chalcopyrite copper gallium diselenide, 1 GPa | r2SCAN | lowest optical phonon at the zone centre (negative if imaginary): 64.46 cm⁻¹